compound; space group; system; method; remark; result
Zr₅Zn; P4/mmm; -; LDA; -; DOS near EF (about ±0.2 eV) 1.123 states/eV per atom
Zr₃S₂Se₃Te; P3m1; -; HSE12s+SOC; -; DOS near EF (about ±0.2 eV) 0.165 states/eV per atom
CdAgCu; I4mm; -; HSE06; -; "DOS near EF (about ±0.2 eV) 0.240 states/eV per atom; avg. Fermi velocity vF 13.64 10⁵ m/s"
1T-VS2; P-3m1; +1.12% shear strain between [11-20] and [0001]; LDA (VWN); -; "DOS near EF (about ±0.2 eV) 0.848 states/eV per atom; avg. Fermi velocity vF 2.652 10⁵ m/s; max. atomic spin moment ms 0.000 Bohr magnetons"
CaLaZn₃In; P3m1; in the unit cell of BaLaZn₃In; HSE06; -; DOS near EF (about ±0.2 eV) 0.531 states/eV per atom
MgScTi; P3m1; in the unit cell of MgScZr; HSE12; -; "DOS near EF (about ±0.2 eV) 0.631 states/eV per atom; avg. Fermi velocity vF 2.827 10⁵ m/s"
Ti₂In; Cmcm; -; r2SCAN+SOC; -; DOS near EF (about ±0.2 eV) 0.859 states/eV per atom
ZrRhAu2; P4/mmm; -; HISS; -; "DOS near EF (about ±0.2 eV) 0.672 states/eV per atom; avg. Fermi velocity vF 3.368 10⁵ m/s"
Ni₂TaAl₃; Cmmm; -; HSE06; -; "DOS near EF (about ±0.2 eV) 0.384 states/eV per atom; G_VRH 75.09 GPa; aggregate Young's modulus Y (VRH) 195.0 GPa; Voigt-Reuss-Hill Poisson ratio ν_VRH 0.298; polycrystalline P-wave velocity 5.822 km/s; transverse acoustic velocity vT in polycrystalline form 3.121 km/s"
HfV2C3; P-3m1; -; AM05; -; DOS near EF (about ±0.2 eV) 0.385 states/eV per atom
CdCuOS; P4/nmm; -; r2SCAN; -; DOS near EF (about ±0.2 eV) 0.243 states/eV per atom
MgSc₃N; Pm3̄m; -; HSE06; -; DOS near EF (about ±0.2 eV) 0.492 states/eV per atom
HfNb2Mo3; P4/mmm; -; HISS; -; DOS near EF (about ±0.2 eV) 0.904 states/eV per atom
MoAu2; Fd-3m; -; HSE06; -; DOS near EF (about ±0.2 eV) 0.930 states/eV per atom
Pd2Cu2Zn; I4/mmm; on the lattice of Pd2Au2Zn; SCAN; -; DOS near EF (about ±0.2 eV) 0.306 states/eV per atom
NbTiGe; P6̄2m; -; HSE06; doubtful: the average over energy may be far from the value at the Fermi level itself, and can even change the other way; DOS near EF (about ±0.2 eV) 0.423 states/eV per atom
W2RuPt; I4/mmm; -; PBEsol; -; "DOS near EF (about ±0.2 eV) 0.455 states/eV per atom; avg. Fermi velocity vF 6.859 10⁵ m/s; G_VRH 178.4 GPa; aggregate Young's modulus Y (VRH) 454.3 GPa; elastic stiffness coefficient c11 469.4 GPa; elastic stiffness coefficient c12 312.0 GPa"
GaGeSi6; R3; -; OFR2; -; DOS near EF (about ±0.2 eV) 0.193 states/eV per atom
NbPtCuAl; F4̄3m; -; LDA; -; "DOS near EF (about ±0.2 eV) 0.588 states/eV per atom; avg. Fermi velocity vF 4.163 10⁵ m/s"
MoPd₄; R3̄m; (0001) biaxial strain, ε = +0.75%; rSCAN; -; DOS near EF (about ±0.2 eV) 1.273 states/eV per atom
PtIr₃Ge₂Si₂; Amm2; -; BLYP; -; DOS near EF (about ±0.2 eV) 0.514 states/eV per atom
Pd₂ZnAl; P4/mmm; in the unit cell of Pd₂AuAl; HSE06; -; "DOS near EF (about ±0.2 eV) 0.365 states/eV per atom; avg. Fermi velocity vF 7.246 10⁵ m/s"
CoPdCu₂N; P4/mmm; -; SCAN+rVV10; doubtful; DOS near EF (about ±0.2 eV) 0.634 states/eV per atom
Mg₂Cu₆B; Fm3̄m; -; LDA; -; DOS near EF (about ±0.2 eV) 0.254 states/eV per atom